When a C atom (in C3H5O2; bonded to 2 H and 2 C) of reacted EtCOOH (split into C3H5O2 (on Ta) and H (on Ta)) on bare, distorted (100) surface of cubic TaN (coverage = 0.65/nm2) is calculated with r2SCAN ΔSCF on r2SCAN+rVV10 geometries (remark: not checked against measurements; the thin slab distorts; the surface is metastable, as it has a lower form; the slab is probably too thin, so it may be 0.4 eV off; other products may be lower), the initial-state part of the C 1s shift (relative to C bonded to 2 H and 2 C in gaseous EtCOOH, after adding the adsorbate-free surface's work function) is -0.03 eV.

When a C atom (in CHCl2HfO2; bonded to H and 2 O) of the adsorbed product of the step O-HfCl3* + HCOOH → O-HfCl2(O2CH)* + HCl (earlier: HfCl4 binds at O-H and loses Cl as HCl) on α-cristobalite SiO<sub>2</sub>(101) with 4.9 Q³ silanols/nm² (coverage = 0.61/nm2) is calculated with r2SCAN ΔSCF on r2SCAN+rVV10 geometries (remark: not checked against measurements; the product may have lower forms), the initial-state part of the C 1s shift (relative to C bonded to H and 2 O in gaseous HCOOH) is 0.88 eV.

When a C atom (in C3H9AlN; bonded to 3 H and N; one of 3 alike) of reacted AlH3(NMe3) (split into C3H11AlN (on O and Ru) and H (on Ru)) on Ru(0001), with a quarter layer of O in hcp hollows (2×2) (coverage 0.99 per nm²) is calculated with r2SCAN ΔSCF on r2SCAN+rVV10 geometries (remark: not checked against measurements; other products may be lower), the initial-state part of the C 1s shift (relative to C bonded to 3 H and N in gaseous AlH3(NMe3), after adding the adsorbate-free surface's work function) is 1.62 eV.

When a C atom (bonded to 3 H and S) of intact adsorbed MeSH on bare Si(100) slab with p(2×2) dimer buckling (coverage = 0.85/nm2) is calculated with r2SCAN ΔSCF on r2SCAN+rVV10 geometries (remark: not checked against measurements; at best metastable, as a reacted form is lower), the initial-state part of the C 1s shift (relative to C bonded to 3 H and S in gaseous MeSH) is 1.50 eV.